r2SCAN+rVV10 run on CsPaO3 in Cmmm finished: bulk modulus (K) = 105 GPa, modulus of rigidity = 39 GPa, Young's modulus of elasticity = 105 GPa
r2SCAN+rVV10 run on rock-salt ScBi in Fm-3m finished: bulk modulus (K) = 66 GPa, modulus of rigidity = 38 GPa, Young's modulus of elasticity = 95 GPa
r2SCAN+rVV10 run on TlLuTe2 in P-3m1 finished: bulk modulus (K) = 37 GPa, modulus of rigidity = 21 GPa, Young's modulus of elasticity = 53 GPa
r2SCAN+rVV10 run on Na2Th4P5 in P-3m1 finished: bulk modulus (K) = 78 GPa, modulus of rigidity = 44 GPa, Young's modulus of elasticity = 111 GPa
r2SCAN+rVV10 run on Zr3Pb2C2 in R-3m finished: bulk modulus (K) = 116 GPa, modulus of rigidity = 69 GPa, Young's modulus of elasticity = 173 GPa
r2SCAN meta-GGA run on Nd3CuAl5 in P2/m finished: bulk modulus (K) = 71 GPa, modulus of rigidity = 53 GPa, Young's modulus of elasticity = 127 GPa
r2SCAN+rVV10 run on ThNH in R-3m finished: bulk modulus (K) = 118 GPa, modulus of rigidity = 56 GPa, Young's modulus of elasticity = 146 GPa
r2SCAN+rVV10 run on BaTh2Si6 in P6/mmm finished: bulk modulus (K) = 86 GPa, modulus of rigidity = 22 GPa, Young's modulus of elasticity = 61 GPa